Calculated properties

## an isolated pair of neutral Cr and Ru atoms, lowest electronic state found, spin-unrestricted
scalar-relativistic r²SCAN results
expectation value of the total spin-squared operator S² at r = 0.25 Å: 0.00
expectation value of the total spin-squared operator S² at r = 0.3 Å: 0.00
expectation value of the total spin-squared operator S² at r = 0.35 Å: 0.00
expectation value of the total spin-squared operator S² at r = 0.4 Å: 0.00
expectation value of the total spin-squared operator S² at r = 0.45 Å: 0.00
expectation value of the total spin-squared operator S² at r = 0.5 Å: 2.00

## an isolated pair of neutral Li and Au atoms, lowest electronic state found, spin-unrestricted
scalar-relativistic r²SCAN results
expectation value of the total spin-squared operator S² at r = 0.125 Å: 2.00
expectation value of the total spin-squared operator S² at r = 0.15 Å: 2.00
expectation value of the total spin-squared operator S² at r = 0.2 Å: 2.00
expectation value of the total spin-squared operator S² at r = 0.25 Å: 2.00
expectation value of the total spin-squared operator S² at r = 0.3 Å: 2.00
expectation value of the total spin-squared operator S² at r = 0.35 Å: 0.00

## isolated neutral Zr–I atom pair, lowest electronic state found, unrestricted calculation
scalar-relativistic r²SCAN results
expectation value of the total spin-squared operator S² at r = 0.35 Å: 3.76
expectation value of the total spin-squared operator S² at r = 0.4 Å: 0.76
expectation value of the total spin-squared operator S² at r = 0.45 Å: 0.76
expectation value of the total spin-squared operator S² at r = 0.5 Å: 8.78
expectation value of the total spin-squared operator S² at r = 0.6 Å: 0.76
expectation value of the total spin-squared operator S² at r = 0.7 Å: 0.75

## isolated neutral Cr–Tc atom pair, lowest electronic state found, unrestricted calculation
scalar-relativistic r²SCAN results
expectation value of the total spin-squared operator S² at r = 0.6 Å: 3.76
expectation value of the total spin-squared operator S² at r = 0.7 Å: 0.78
expectation value of the total spin-squared operator S² at r = 0.8 Å: 0.78
expectation value of the total spin-squared operator S² at r = 0.9 Å: 0.79
expectation value of the total spin-squared operator S² at r = 1 Å: 0.81
expectation value of the total spin-squared operator S² at r = 1.1 Å: 0.85

## isolated neutral Ru–Cd atom pair, lowest electronic state found, unrestricted calculation
scalar-relativistic r²SCAN results
expectation value of the total spin-squared operator S² at r = 1.4 Å: 0.00
expectation value of the total spin-squared operator S² at r = 1.5 Å: 0.00
expectation value of the total spin-squared operator S² at r = 1.6 Å: 2.03
expectation value of the total spin-squared operator S² at r = 1.8 Å: 2.03
expectation value of the total spin-squared operator S² at r = 2 Å: 2.03
expectation value of the total spin-squared operator S² at r = 2.2 Å: 6.04

## an isolated pair of neutral Mo and Ru atoms, lowest electronic state found, spin-unrestricted
scalar-relativistic r²SCAN results
expectation value of the total spin-squared operator S² at r = 0.3 Å: 2.01
expectation value of the total spin-squared operator S² at r = 0.35 Å: 2.01
expectation value of the total spin-squared operator S² at r = 0.4 Å: 2.33
expectation value of the total spin-squared operator S² at r = 0.45 Å: 1.00
expectation value of the total spin-squared operator S² at r = 0.5 Å: 1.29
expectation value of the total spin-squared operator S² at r = 0.6 Å: 6.00

## isolated neutral Ti–Te atom pair, lowest electronic state found, unrestricted calculation
scalar-relativistic r²SCAN results
expectation value of the total spin-squared operator S² at r = 1.2 Å: 6.03
expectation value of the total spin-squared operator S² at r = 1.3 Å: 6.02
expectation value of the total spin-squared operator S² at r = 1.4 Å: 6.03
expectation value of the total spin-squared operator S² at r = 1.5 Å: 2.02
expectation value of the total spin-squared operator S² at r = 1.6 Å: 2.02
expectation value of the total spin-squared operator S² at r = 1.8 Å: 2.03

## isolated neutral Ti–Ni atom pair, lowest electronic state found, unrestricted calculation
scalar-relativistic r²SCAN results
expectation value of the total spin-squared operator S² at r = 0.2 Å: 6.02
expectation value of the total spin-squared operator S² at r = 0.25 Å: 0.63
expectation value of the total spin-squared operator S² at r = 0.3 Å: 0.69
expectation value of the total spin-squared operator S² at r = 0.35 Å: 0.54
expectation value of the total spin-squared operator S² at r = 0.4 Å: 0.00
expectation value of the total spin-squared operator S² at r = 0.45 Å: 2.02

## an isolated pair of neutral P and Y atoms, lowest electronic state found, spin-unrestricted
scalar-relativistic r²SCAN results
expectation value of the total spin-squared operator S² at r = 1.8 Å: 0.10
expectation value of the total spin-squared operator S² at r = 2 Å: 0.00
expectation value of the total spin-squared operator S² at r = 2.2 Å: 0.00

## isolated neutral Nb–Au atom pair, lowest electronic state found, unrestricted calculation
scalar-relativistic r²SCAN results
expectation value of the total spin-squared operator S² at r = 1.4 Å: 6.01
expectation value of the total spin-squared operator S² at r = 1.5 Å: 6.01
expectation value of the total spin-squared operator S² at r = 1.6 Å: 6.01
expectation value of the total spin-squared operator S² at r = 1.8 Å: 6.01
expectation value of the total spin-squared operator S² at r = 2 Å: 6.01
expectation value of the total spin-squared operator S² at r = 2.2 Å: 6.01

## an isolated pair of neutral Cu and La atoms, lowest electronic state found, spin-unrestricted
scalar-relativistic r²SCAN results
expectation value of the total spin-squared operator S² at r = 1.3 Å: 2.03
expectation value of the total spin-squared operator S² at r = 1.4 Å: 2.02
expectation value of the total spin-squared operator S² at r = 1.5 Å: 2.02
expectation value of the total spin-squared operator S² at r = 1.6 Å: 2.02
expectation value of the total spin-squared operator S² at r = 1.8 Å: 2.03
expectation value of the total spin-squared operator S² at r = 2 Å: 2.04

## an isolated pair of neutral Ru and Pd atoms, lowest electronic state found, spin-unrestricted
scalar-relativistic r²SCAN results
expectation value of the total spin-squared operator S² at r = 0.35 Å: 6.01
expectation value of the total spin-squared operator S² at r = 0.4 Å: 2.02
expectation value of the total spin-squared operator S² at r = 0.45 Å: 2.02
expectation value of the total spin-squared operator S² at r = 0.5 Å: 6.15
expectation value of the total spin-squared operator S² at r = 0.6 Å: 2.54
expectation value of the total spin-squared operator S² at r = 0.7 Å: 2.09

## isolated neutral P–Sc atom pair, lowest electronic state found, unrestricted calculation
scalar-relativistic r²SCAN results
expectation value of the total spin-squared operator S² at r = 1.6 Å: 0.50
expectation value of the total spin-squared operator S² at r = 1.8 Å: 0.00
expectation value of the total spin-squared operator S² at r = 2 Å: 0.00

## isolated neutral Rh–Pt atom pair, lowest electronic state found, unrestricted calculation
scalar-relativistic r²SCAN results
expectation value of the total spin-squared operator S² at r = 0.9 Å: 3.76
expectation value of the total spin-squared operator S² at r = 1 Å: 3.76
expectation value of the total spin-squared operator S² at r = 1.1 Å: 3.76
expectation value of the total spin-squared operator S² at r = 1.2 Å: 3.76
expectation value of the total spin-squared operator S² at r = 1.3 Å: 3.76
expectation value of the total spin-squared operator S² at r = 1.4 Å: 3.76

## isolated neutral Cr–Rh atom pair, lowest electronic state found, unrestricted calculation
scalar-relativistic r²SCAN results
expectation value of the total spin-squared operator S² at r = 1.2 Å: 3.76
expectation value of the total spin-squared operator S² at r = 1.3 Å: 3.76
expectation value of the total spin-squared operator S² at r = 1.4 Å: 3.77
expectation value of the total spin-squared operator S² at r = 1.5 Å: 3.78
expectation value of the total spin-squared operator S² at r = 1.6 Å: 3.94
expectation value of the total spin-squared operator S² at r = 1.8 Å: 4.02

## an isolated pair of neutral Hf and Pb atoms, lowest electronic state found, spin-unrestricted
scalar-relativistic r²SCAN results
expectation value of the total spin-squared operator S² at r = 1 Å: 2.01
expectation value of the total spin-squared operator S² at r = 1.1 Å: 2.01
expectation value of the total spin-squared operator S² at r = 1.2 Å: 6.01
expectation value of the total spin-squared operator S² at r = 1.3 Å: 2.01
expectation value of the total spin-squared operator S² at r = 1.4 Å: 2.01
expectation value of the total spin-squared operator S² at r = 1.5 Å: 2.02